DFT results

| formula | system | functional | calculated widest gap in the density of states around EF [eV] | calculated energy of the lowest unoccupied state relative to the highest occupied state [eV] | net spin magnetic moment per cell [μ_B] | highest spin moment of any atom [μ_B] |
|---|---|---|---|---|---|---|
| CaTi2O4-type magnesium aluminate | Na at the Mg position, 1 in every 6 substituted | RS-DDH | 5.885 | 1.511 | 1 | 0.359 |